Computed values

Q: What does DFT (r2SCAN) give for an O atom (bonded to 2 In and 1 Ga; 3.83 Å from the defect) at interstitial H (charge +1; as a hydroxyl; nearest metals Ga at 2.3 Å, Zn at 2.6 Å, Zn at 2.7 Å, Ga at 2.9 Å and In at 3.1 Å) in InGaZnO4 (amorphous, low density, 5.53 g/cm³) (remark: such values missed their lab check; a learned potential made the glass)?
A: The ¹⁷O quadrupolar coupling constant C_Q is 4.92 MHz and the electric field gradient asymmetry parameter is 0.73.